First-principles data

According to GGA-PBEsol, ordered AlP0.5Sb0.5 (P3m1) has a cell parameter a of 4.095 Å, a c lattice constant of 6.772 Å, a mass per unit volume of 3.490 g/cm^3, an avg. NN distance rNN of 2.452 Å and a shortest interatomic distance of 2.379 Å.
According to GGA-PBEsol, zinc-blende indium(III) antimonide (F-43m) has a cell parameter a of 6.498 Å, a mass per unit volume of 5.727 g/cm^3, an avg. NN distance rNN of 2.814 Å and an average distance between Sb and its 4 nearest neighbours of 2.814 Å. In the lab, it shows a = 6.45 Å and a density of 5.78 g/cm³ (300 K).